Simulation summary

We ran transition-state theory on optB88-vdW//r2SCAN+rVV10 on tris(methylcyclopentadienyl)yttrium adsorbed on a full inhibitor layer of butanethiol (bound by BuSH + OH* → C4H9S* + H2O; 3.3 per nm²), less one molecule per cell, on a-HfO<sub>2</sub> slab with 6.7 surface OH per nm² (lateral cell area 1.19 nm², under 10 Pa of gas) (remark: not checked against measurements; one patch of a glass that a learned potential made; with estimated vibrations) and found that its log10 of the equilibrium fractional coverage by the intact molecule, ignoring reactions (250 °C) is -0.2.
When the reaction WF6 → WF5* + F* at a full inhibitor layer of (dimethylamino)trimethylsilane (bound by SiMe3(NMe2) + H* → SiC3H9* + C2H7N; 2.7 per nm²) on amorphous Al2O3 with 7.2 OH per nm² (1.11 nm² cell) is calculated with rev-vdW-DF2//r2SCAN+rVV10 (remark: not checked against measurements; one patch of a glass that a learned potential made; the slab has a lower form), the transition-state energy (relative to the separated reactants) is 1.12 eV, the activation barrier (from the adsorbed state) is 1.34 eV, the shift of the transition-state energy by the inhibitor (inhibited less uninhibited surface, each at its best site) is 2.22 eV and the reaction energy (from the separated reactants to the adsorbed products) is 0.94 eV.
We ran r2SCAN+rVV10 on tetrakis(ethylmethylamido)hafnium adsorbed on a full inhibitor layer of pyridine (bound by pyridine → pyridine*; 2.5 per nm²) on clean (0001) surface of ruthenium (cell footprint 1.57 nm²) and found that its shortest distance from the molecule's H to an inhibitor's H is 1.95 Å, its height of the precursor's Hf above the undisturbed layer's top heavy atom is 4.0 Å and its net Bader charge of the adsorbed molecule is 0.02 e.
We ran HSE06-D3(BJ)//r2SCAN+rVV10 on the reaction C5H10F3OSi* + H* → C5H11F3OSi at a full inhibitor layer of (dimethylamino)dimethyl(3,3,3-trifluoropropyl)silane (bound by SiMe2(C2H4CF3)(NMe2) + H* → SiC5H10F3* + C2H7N; 2.1 per nm²) on a-SiO<sub>2</sub> slab with 4.1 surface OH per nm² (cell footprint 1.45 nm²) (remark: r2SCAN+rVV10 missed its lab check on layers' densities and losses; one patch of a glass that a learned potential made; the reference surface relaxed to a lower form; the slab has a lower form) and found that its reaction energy (to the adsorbed products) is 2.03 eV, its reaction energy (to the separated products) is 2.90 eV and its desorption energy of the gaseous product is 0.88 eV.
We ran transition-state theory on optB88-vdW//r2SCAN+rVV10 on the reaction Ta(NtBu)(NMe2)3 → Ta(NtBu)(NMe2)2* + NMe2* (Ta(NtBu)(NMe2)3 = (tert-butylimido)tris(dimethylamido)tantalum) at a full inhibitor layer of butanethiol (bound by BuSH → C4H9S* + ½ H2; 5.9 per nm²) on clean (110) surface of molybdenum (lateral cell area 1.54 nm², under 10 Pa of gas) (remark: not checked against measurements; from a constrained structure, not a true saddle; with estimated vibrations) and found that its log10 of the rate constant of the reaction from the adsorbed state in s⁻¹ (250 °C) is -69.4.
We ran transition-state theory on rev-vdW-DF2//r2SCAN+rVV10 on the reaction Ru(EtCp)2 → C14H17Ru* + H* (by C-H scission; Ru(EtCp)2 = bis(ethylcyclopentadienyl)ruthenium) at a full inhibitor layer of imidazole (bound by imidazole → C3H3N2* + ½ H2; 6.1 per nm²), less one molecule per cell, on clean (111) surface of copper (lateral cell area 1.48 nm², under 10 Pa of gas) (remark: not checked against measurements; with estimated vibrations) and found that its Arrhenius activation energy of the reaction from the adsorbed state (250 °C) is 2.07 eV, its log10 of the rate constant of the reaction from the adsorbed state in s⁻¹ (250 °C) is -6.1, its log10 of the reverse rate constant in s⁻¹ (250 °C) is 4.6 and its log10 of the reaction probability per collision (250 °C) is -19.5.
We ran rev-vdW-DF2//r2SCAN+rVV10 on the reaction C4H10O3P* + H2 → BuPO3H2 + H* at a full inhibitor layer of butylphosphonic acid (bound by BuPO3H2 + H* → PC4H10O3* + H2; 5.1 per nm²) on Si(100)-(2×1) with H-Si-Si-H surface dimers (one H per dimer atom) (cell footprint 1.18 nm²) (remark: r2SCAN+rVV10 missed its lab check on layers' densities and losses) and found that its reaction energy (from the separated reactants to the separated products) is 1.44 eV.
We ran transition-state theory on r2SCAN+rVV10 on bis(cyclopentadienyl)ruthenium adsorbed on W(110), with half a layer of O in threefold hollows (2×1) (1.13 nm² cell, gas at 10 Pa) (remark: not checked against measurements) and found that its log10 of the equilibrium fractional coverage by the intact molecule, ignoring reactions (250 °C) is -5.3.
When the reaction Co(CO)2* + H2 → CoH(CO)2* + H* (with that H on an atom that held the fragment) on TiN(111), with a full layer of O in the places of the next N, and H on one O in three, carrying the product of O-H* + CoCp(CO)2 → O-Co(CO)2* + CpH (0.93 nm² cell) is calculated with optB88-vdW//r2SCAN+rVV10 (remark: not checked against measurements; includes a rearrangement of the surface; the precursor's own reaction is doubtful), the activation barrier (from the adsorbed state) is 0.65 eV.
When the reaction O-H* + Hf(NMe2)4 → O-Hf(NMe2)3* + HNMe2 (Hf(NMe2)4 = tetrakis(dimethylamido)hafnium) at a full inhibitor layer of butanethiol (bound by BuSH + OH* → C4H9S* + H2O; 3.8 per nm²), less one molecule per cell, on disordered RuO<sub>2</sub> adlayer on Ru(0001) with surface OH coverage of 3.8 per nm² (model of native RuOx on Ru) (lateral cell area 1.57 nm², under 10 Pa of gas) is calculated with transition-state theory on r2SCAN+rVV10 (remark: not checked against measurements; an unconfirmed saddle; its electronic state is in doubt; one patch of a glass that a learned potential made; the reference layer relaxed to a lower form; the separated products may be too high; with estimated vibrations), the log10 of the net rate per site in s⁻¹, ignoring competing reactions (150 °C) is -7.9, the log10 of the net rate per site in s⁻¹, ignoring competing reactions (250 °C) is -7.4 and the log10 of the net rate per site in s⁻¹, ignoring competing reactions (350 °C) is -7.1.
When bis(acetylacetonato)dicarbonylruthenium adsorbed on amorphous Si3N4 with 4.3 NH2 and 4.3 NH per nm² (2.33 nm² cell, gas at 10 Pa) is calculated with transition-state theory on ωB97M-V//r2SCAN+rVV10 (remark: not checked against measurements; one patch of a glass that a learned potential made; the slab has a lower form), the log10 of the equilibrium fractional coverage by the intact molecule, ignoring reactions (250 °C) is -5.1.
When the reaction Mo(CO)6 → Mo(CO)5* + CO* on bare Si-Co-Si-terminated CoSi<sub>2</sub>(111) surface (lateral cell area 1.10 nm², under 10 Pa of gas) is calculated with transition-state theory on rev-vdW-DF2//r2SCAN+rVV10 (remark: this method missed its lab check on sticking probabilities; a higher saddle may lie on the way; a lower, reacted state exists; other bonds change too), the log10 of the reverse rate constant in s⁻¹ (250 °C) is 3.2.
When the reaction C2H5O* + H2O → EtOH + OH* at a full inhibitor layer of ethanol (bound by EtOH + OH* → C2H5O* + H2O; 4.7 per nm²) on a-Ta<sub>2</sub>O<sub>5</sub> slab with 4.7 surface OH per nm² (cell footprint 1.27 nm²) is calculated with r2SCAN+rVV10 (remark: this method missed its lab check on layers' densities and losses; one patch of a glass that a learned potential made; the slab has a lower form), the activation barrier (from the adsorbed state) is 0.67 eV, the transition-state energy (relative to the separated reactants) is -0.03 eV, the reaction energy (from the separated reactants to the adsorbed products) is -0.35 eV, the reaction energy (from the separated reactants to the separated products) is 0.33 eV and the desorption energy of the gaseous product is 0.68 eV.